First-principles data

rev-vdW-DF2 gives Ru(0001): C2H4* → 2 CH2* (remark: not checked against measurements) a reaction energy with each species adsorbed separately of -0.09 eV.
optB88-vdW//rev-vdW-DF2 predicts that the reaction Mo(N(CH3)2)2* + O* → Mo(CH3NCH2)(N(CH3)2)* + OH* on Mo(321) (remark: this method puts whole depositions too far uphill) has a reaction energy with each species adsorbed separately of -0.09 eV.